Computed values

| compound | system | functional | remark | quadrupole coupling C_Q of ¹⁷O [MHz] | field-gradient asymmetry η |
|---|---|---|---|---|---|
| reduced-density amorphous InGaZnO$_{4}$ (ρ = 5.24 g cm⁻³) | O atom (bonded to 1 In and 2 Ga; 2.97 Å from the defect) at an O vacancy holding two H (charge 0; as two H on metals; the missing O was bonded to 2 Ga and 1 Zn; nearest metals Ga at 1.9 Å, Zn at 2.1 Å, Ga at 2.2 Å, In at 3.4 Å and Ga at 3.7 Å) | DFT (r2SCAN) | such values missed their lab check; a learned potential made the glass | 3.10 | 0.37 |
| amorphous In-Ga-O with In:Ga = 2:1 | O atom (of a hydroxyl; neighbours Ga at 1.98 Å (which has 5 O), Ga at 2.10 Å (5 O), In at 2.14 Å (6 O); H at 1.005 Å; 1.01 Å from the defect) at interstitial H (charge +1; as a hydroxyl; nearest metals Ga at 2.5 Å, Ga at 2.6 Å, In at 2.7 Å, In at 2.8 Å and In at 2.9 Å) | LAK on r2SCAN geometries | such values missed their lab check; a learned potential made the glass | -4.56 | 0.30 |